| formula | case | functional | remark | result |
|---|---|---|---|---|
| Al_W-V_S defect pair in a free-standing 2H-WS₂ monolayer | - | r²SCAN+rVV10 | such values missed their lab check | transition level above valence band (-1/-2) 2.31 eV; transition level below conduction band (-1/-2) -0.34 eV; transition level relative to the vacuum level (-1/-2) -3.64 eV |
| cubic yttrium oxide | tungsten hopping between interstitial positions, path: the lowest for long-range travel, charge +2 | DFT-PBEsol | the supercell may bias an open shell's anisotropy; not checked against measurements | lowest principal value of the saddle's elastic dipole less the ground state's orientation average (positive if it expands the crystal) -6.6 eV; middle principal value of the saddle's elastic dipole less the ground state's orientation average (positive if it expands the crystal) 8.7 eV; highest principal value of the saddle's elastic dipole less the ground state's orientation average (positive if it expands the crystal) 12.6 eV |
| low quartz (silica) | iridium in an interstitial position, charge 0, spin 1/2, about C1 symmetry, nucleus: O with 2 Si at 1.63 to 2.03 Å and 1 Ir at 1.97 Å, 1.97 Å from the atom with the most spin | DFT-HSE06 | the sign means little, as η is near 1 | quadrupole coupling eQVzz/h of ¹⁷O 5.29 MHz; field-gradient asymmetry η 0.94 |
| surface dissociation step Hf(NH)Cl₃* + * → Hf(NH)Cl₂* + Cl* on Hf/N-terminated HfN(100) | - | harmonic transition-state theory on optB88-vdW//rev-vdW-DF2 | the same calculation in rev-vdW-DF2 missed its lab check on barriers | log10 of the forward rate constant in s⁻¹ (200 °C) 3.8; log10 of the forward rate constant in s⁻¹ (300 °C) 5.4; log10 of the forward rate constant in s⁻¹ (400 °C) 6.5; log10 of the backward rate constant in s⁻¹ (300 °C, per site at unit coverages) 10.9 |